DFT results

We ran RPBE on rescaled r2SCAN geometries on (111) cleavage with In replacing Cu atoms at the fracture plane in copper (Cu) (No. 225) (9.04 In per nm² or 1 per 2 primitive cells of the plane, neutral cell, cut between atomic planes 2.06 Å apart) (remark: the same calculation in r2SCAN missed its lab check) and found that its change in the relaxed work of separation per In atom (its segregation energy from the crystal to the new surface, negative if it embrittles) is -0.98 eV and its relative change in the relaxed work of separation (from the pure crystal's) is -60.2 %.